First-principles data

crystal & case & functional & remark & result \\
\hline
Na/Ga co-substituted ZnO in the layered hexagonal phase, kept flat, with cation-site fractions of 16.7% and 16.7%, respectively & fully relaxed, single Zn32Na8Ga8O48 SQS & r2SCAN & not checked against measurements & lattice constant a 3.482 Å; lattice constant c 4.401 Å \\
layered hexagonal (held flat) Al0.67Sc0.33N with As on 4.17% of the anion sites & fully relaxed, single Al32Sc16N46As2 SQS & LDA & not checked against measurements & lattice constant a 3.462 Å; lattice constant c 4.226 Å \\
Zn/Ti co-substituted AlN in the layered hexagonal phase, kept flat, with cation-site fractions of 8.33% and 8.33%, respectively & pinned to the wurtzite polymorph's (0001) surface mesh, biaxial in-plane strain of +3%, cation disorder from a single Al40Zn4Ti4N48 SQS & PBEsol & not checked against measurements & lattice constant a 3.239 Å; lattice constant c 4.315 Å \\
Zn/Si co-substituted AlN in the layered hexagonal phase, kept flat, with cation-site fractions of 16.7% and 16.7%, respectively & pinned to the wurtzite polymorph's (0001) surface mesh, biaxial in-plane strain of 0%, cation disorder from a single Al32Zn8Si8N48 SQS & r2SCAN+rVV10 & not checked against measurements & lattice constant a 3.098 Å; lattice constant c 4.601 Å \\
polar orthorhombic (Pca21) Hf0.5Zr0.5O2 with Al on 6.25% of the cation sites and H on 3.12% of the anion sites & stress-free, one quasi-random Hf15Zr15Al2O62H2 cell & LDA & not checked against measurements & lattice constant a 5.194 Å; lattice constant b 4.971 Å; lattice constant c 4.989 Å \\
BaTiO3-based perovskite alloy with 2 Na on the Ba sublattice and 2 Ta on the Ti sublattice per 8 formula units & solid solution modeled by a single SQS, zero applied stress, Cm space group, a ≤ b ≤ c in pseudocubic notation & r2SCAN+rVV10 & not checked against measurements & lattice constant a 3.980 Å; lattice constant b 3.980 Å; lattice constant c 4.018 Å; volume per formula unit 63.65 Å³; mean bond angle at the anions that join octahedra 173.4 degrees; largest deviation of a cell angle from 90° 0.2 degrees \\
rock salt AlN with Sr on 8.33% of the cation sites and Zr on 8.33% of the cation sites & stress-free, one quasi-random Al40Sr4Zr4N48 cell & PBEsol & not checked against measurements & lattice constant a 4.238 Å \\
wurtzite GaN with Mg on 16.7% of the cation sites and Sn on 16.7% of the cation sites & stress-free, one quasi-random Ga32Mg8Sn8N48 cell & r2SCAN+rVV10 & not checked against measurements & lattice constant a 3.259 Å; lattice constant c 5.271 Å \\
Ruddlesden-Popper Sr5Ti4O13 with 4 Ca for Sr in 2 formula units & lowest arrangement found, stress-free, space group C2221, the ideal Ruddlesden-Popper cell's axes a ≤ b & PBEsol & not checked against measurements & lattice constant a 3.887 Å; lattice constant b 3.887 Å; lattice constant c 34.725 Å; volume per formula unit 262.26 Å³; mean bond angle at the anions that join octahedra 170.5 degrees; largest deviation of a cell angle from 90° 0.2 degrees \\
rock-salt-structured SrO with Sr-site Mg substitution (4 in 16 f.u.) & single SQS, zero stress, space group P1, pseudocubic axes with a ≤ b ≤ c & PBEsol & not checked against measurements & lattice constant a 4.936 Å; lattice constant b 4.957 Å; lattice constant c 5.020 Å; volume per formula unit 30.71 Å³; largest deviation of a cell angle from 90° 0.5 degrees \\
polar orthorhombic (Pca21) HfO2 with La on 6.25% of the cation sites and compensating vacancies on 1.56% of the O sites, with the dopants filling adjacent cation planes in turn, normal to the polar phase's b axis & stress-free, Hf30La2O63 cell & r2SCAN & not checked against measurements & lattice constant a 5.282 Å; lattice constant b 5.060 Å; lattice constant c 5.102 Å \\
rock-salt MgO:Ti with 2 Ti substituting for Mg and 2 Mg vacancies, 16 formula units & most stable configuration found, fully relaxed, C2/m symmetry, pseudocubic a ≤ b ≤ c & r2SCAN+rVV10 & not checked against measurements & lattice constant a 4.177 Å; lattice constant b 4.178 Å; lattice constant c 4.234 Å; volume per formula unit 18.47 Å³; largest deviation of a cell angle from 90° 0.8 degrees \\